Simulation summary

Formula; Case; Method; Remark; Initial-state Ga 1s binding-energy shift (relative to its element's mean in the defect-free film) [eV]; Initial-state Ga 1s binding-energy shift (relative to the same atom without the defect) [eV]
a-InGaZnO4; "Ga atom (bonded to 4 O; 2.83 Å from the defect) at interstitial H (charge -1; as H on metal; nearest metals Ga at 1.6 Å, Zn at 2.0 Å, Ga at 2.8 Å, In at 3.0 Å and Ga at 3.3 Å)"; r2SCAN meta-GGA; "not checked against measurements; a learned potential made the glass; usually not the lowest form at this charge; includes a lasting rearrangement of the glass; without the cell's charged background, about 0.2 eV higher per unit of positive charge; with the core hole its sign may differ"; 0.51; 0.44